Computed values

According to RPBE, a cluster of 3 Mn atoms on TiN(111) where the next N layer is replaced in full by NH (lowest-energy structure found, unreacted with the surface) (remark: the same calculation in r2SCAN+rVV10 missed its lab check; rests on an intact structure that is metastable against reacting with the surface; its magnetic state differs between methods; an idealized termination) has an energy gain per atom on clustering of isolated adatoms (positive if clustering is favorable) of 0.11 eV, a reaction energy for cluster(N) → cluster(N−1) + isolated adatom, all adsorbed of 0.21 eV and a mean adsorption energy per atom relative to free atoms (positive = exothermic) of 1.66 eV.
According to rev-vdW-DF2, Ru_3 cluster on Si(100)-(2×1) with Cl on both dimer atoms, one apiece (putative global minimum, including any reaction with the surface) (remark: the same calculation in r2SCAN+rVV10 missed its lab check; an atom lies within the surface; it reacts with the surface, and a lower structure may well be missing) has an energy gain per atom on clustering of isolated adatoms (positive if clustering is favorable) of 0.91 eV, a formation energy per atom with respect to bulk metal of 1.38 eV and a mean adsorption energy per atom relative to free atoms (positive = exothermic) of 5.78 eV.